ScCu4In (F-43m), +0.8% uniaxial deformation along [001] / BLYP / volume: 15.8 Å³ per atom
Ga2Al4P3Sb3 (P-4m2) / PET-MAD-S 1.6+D3(BJ) (machine-learned potential) / volume: 24.2 Å³ per atom
W2Co (Cmmm) / DFT-HSE06 / volume: 13.9 Å³ per atom
Sc2RuZn2 (I4/mmm) / TM / volume: 16.7 Å³ per atom